DFT results

At the rVV10 level, Zn2SnSe4 (I-4, #82) shows a reciprocal of the direction-averaged inverse hole effective mass of 0.178 m_0.
According to optB88-vdW, rutile IrO2 (uniaxially strained by -3% along [001]) has a density of electronic states g(E) within roughly 0.2 eV on either side of the Fermi level of 0.519 states/eV per atom, a strain energy per atom of 14.70 meV per atom and an axial stress under uniaxial loading (tensile positive) of -13.72 GPa.